1. TaNbO₅(010) slab (space group P2₁/m), 9.6 Å thick film: HSE06@PBE computed band gap 4.07 eV
2. CaAl2Se4, (100) film, about 7 Å thick (on the ordered crystal's own axes), with Te for the outermost Se: HISS computed band gap 3.66 eV
3. Pb₂HgO₂Cl₂(010) slab (space group C2/m), 9.7 Å thick film: MS2 computed band gap 2.71 eV
4. MgLa2IrO6 (space group P21/c), (010) surface, 8.4 Å film: HISS computed band gap 2.40 eV